compound & case & method & remark & nuclear quadrupole coupling constant C_Q of ¹⁷O [MHz] \\
\hline
amorphous InGaZnO$_{4}$ (a-InGaZnO$_{4}$) & O atom (bonded to 2 In, 1 Ga and 1 Zn; 2.92 Å from the defect) at an O vacancy holding one H (charge -1; as H on metal; the missing O was bonded to 2 In and 1 Zn; nearest metals In at 1.9 Å, Zn at 2.2 Å, In at 2.2 Å, Ga at 3.3 Å and Ga at 3.6 Å) & HSE06 on r2SCAN geometries & such values missed their lab check; a learned potential made the glass; it may ionize in a larger cell; metals trap two of the electrons, and in HSE06 such forms are almost never as stable as charge +1; includes a lasting rearrangement of the glass; the sign means little, as η is near 1 & -2.43 \\